DFT results

With r²SCAN, we obtain for an O atom (bonded to 2 In and 2 Ga; to 2 In and 1 Ga without the defect; 3.57 Å from the defect) at interstitial H (charge -1; as H on metal; nearest metals Ga at 1.7 Å, In at 1.8 Å, Zn at 2.7 Å, In at 3.2 Å and In at 3.3 Å) in non-crystalline In–Ga–Zn oxide with [In]:[Ga]:[Zn] = 3:1:1 (remark: not checked against measurements; a learned potential made the glass; usually not the lowest form at this charge; without the cell's charged background, about 0.2 eV higher per unit of positive charge; with the core hole its sign may differ) an initial-state O 1s core-level shift (CLS) from the mean O binding energy in the defect-free film of 0.51 eV and an O 1s BE shift (initial state only, same atom, defective minus pristine) of -0.12 eV.

With RPBE//r²SCAN+rVV10, we obtain for the reaction Mg(C5H5)2(g) + H* → MgC5H5* + C5H6(g) (exchange with a surface group; the molecule's C atom bonds to the surface group's H atom, and the rest of the molecule stays on the surface) at a surface N adatom on 2×2-reconstructed AlN(0001) surface with N adatoms and H coverage (1.00 nm² cell) (remark: not checked against measurements) a ΔE_rxn from the separated reactants to the separated products of 0.60 eV, an energy of the adsorbed products relative to the separated reactants, before desorption of 1.12 eV and a product desorption energy of -0.51 eV.

Calculations on the N-for-O substitution in amorphous In-Ga oxide with 3 In to every 1 Ga (at an O site originally bonded to Ga at 1.84 Å, Ga at 1.98 Å, In at 2.24 Å, In at 2.43 Å) with HSE06 (relaxed in HSE06) (remark: a learned potential made the glass; not checked against measurements, and a related check on crystals missed; one site in one model) yield an effective two-electron correlation energy (U_eff) of -0.56 eV.

Calculations on the product complex of the gas-phase ligand exchange Al(CH3)3 + Si2H6 → AlH(CH3)2 + CH3SiH2SiH3 (singlet) with PBE0-D3(BJ)//ωB97X-D3(BJ) (remark: not checked against measurements) yield an enthalpy change from the free reactants at 298 K of -28.1 kJ/mol.

With HSE06, we obtain for the Va_O–Zr_Hf center in monoclinic HfO2 (on the O site with 3 Hf neighbours at a mean 2.08 Å, net spin 1 μB at charge +1 and 0 μB at charge 0, in a metastable form at charge 0) (remark: the host also self-traps holes; such energies were too low in their lab check) a vertical photoluminescence energy for hole capture at charge 0 of 3.07 eV and an optical ionization energy (vertical) for hole detrapping from charge +1 of 5.08 eV.

Calculations on the gas-phase dissociative electron attachment e⁻ + SiCpMe3 → SiMe3⁻ + Cp with PBE0-D3(BJ)//ωB97X-D3(BJ) (remark: not checked against measurements) yield a thermodynamic threshold energy at 0 K of 2.38 eV.

Calculations on the reaction H2O* + I* → HI* + OH* on Mo(321) with harmonic transition-state theory on r²SCAN+rVV10//rev-vdW-DF2 (remark: the same calculation in rev-vdW-DF2 missed its lab check on barriers) yield a log10 of the forward rate constant in s⁻¹ at 200 °C, per site at unit coverages of 2.7, a log10 of the forward rate constant in s⁻¹ at 300 °C, per site at unit coverages of 4.3, a log10 of the forward rate constant in s⁻¹ at 400 °C, per site at unit coverages of 5.4 and a common logarithm of the rate constant of the back reaction in s⁻¹ per site, at 300 °C and unit coverages of 11.1.

Calculations on an isolated neutral Br–Nb atom pair (lowest electronic state found, relative to the separate atoms) with scalar-relativistic r²SCAN (remark: not checked against measurements) yield an interaction potential at an internuclear distance of 2.2 Å of -3.536 eV.